First-principles data

Compound	Symmetry	Functional	Result
WTi$_4$C$_4$	I4/m	r2SCAN	density 7.00 g/cm³; energy above competing phases 74 meV/atom; cohesive energy 7.15 eV/atom; states at Fermi level 0.38 per eV per atom
SnZn$_2$S$_4$	I$\bar{4}$2m	r2SCAN	density 3.97 g/cm³; energy above competing phases 42 meV/atom; cohesive energy 3.30 eV/atom
Ca7Zr(BO3)6	R-3	HSE06	calculated band gap 6.2 eV
PbSiO$_4$	I$\bar{4}$	r2SCAN	bulk modulus 20 GPa
In$_5$P$_3$S$_3$	Cm	r2SCAN+rVV10	shear modulus 22 GPa; Young's modulus 57 GPa
CrVC	P2$_1$2$_1$2	PBEsol	formation energy -0.4 eV per atom
In$_2$ZnY$_3$	P4/mmm	r2SCAN	bulk modulus 64 GPa
AlBa$_2$H$_7$	C2/c	r2SCAN+rVV10	magnetic moment 0.0 μB per atom
InGd$_3$O$_6$	Ia$\bar{3}$	r2SCAN	formation energy -3.2 eV per atom
YAB (YAl3(BO3)4)	R32	r2SCAN	magnetic moment 0.0 μB per atom
TaCaN$_2$	R$\bar{3}$m	r2SCAN	logarithmic mean energy of the phonons that couple in r2SCAN 18.0 meV; London penetration depth without defects in r2SCAN 55 nm; coherence length without defects in r2SCAN 22 nm; spread of the superconducting gap over the Fermi surface in r2SCAN 26 %; product of λ and the phonons' mean square energy in r2SCAN 1296 meV²
Sr6Mg7H26	C2/m	r2SCAN	mean energy to give off all its H2 1.32 eV per molecule; mass that it can give off as H2 3.63 %